Calculations on an O atom (bonded to 1 In and 2 Ga at 1.84 to 2.24 Å) in a-InGaZnO4 at a low density of 4.75 g/cm³ (quenched, defect-free, sample ID 3) with HSE06 on r2SCAN geometries (remark: such values missed their lab check; a learned potential made the glass) yield a ¹⁷O QCC (C_Q) of 5.57 MHz.